DFT results

Calculations on chalcopyrite CuBS₂ with r2SCAN meta-GGA yield a net magnetization of 0.0 μ_B/atom.
Calculations on LiI·H₂O (space group Pmma) with rev-vdW-DF2 yield a net magnetization of 0.0 μ_B/atom.
Calculations on pyrochlore Y2Ge2O7 (space group Fd-3m) with r2SCAN meta-GGA yield a net magnetization of 0.0 μ_B/atom.
With r2SCAN+rVV10, we obtain for K₃ScCl₆ (space group P2₁/c) a net magnetization of 0.0 μ_B/atom.
Calculations on Li2TeO4 (space group Cmmm) with r2SCAN meta-GGA yield a net magnetization of 0.0 μ_B/atom.
Calculations on SrSn2 (space group P63mc) with r2SCAN meta-GGA yield a net magnetization of 0.0 μ_B/atom.
With r2SCAN+rVV10, we obtain for RbCu₃S₂ (space group P-3m1) a net magnetization of 0.0 μ_B/atom.
With r2SCAN+rVV10, we obtain for K2PoI6 (space group Fm-3m) a net magnetization of 0.0 μ_B/atom.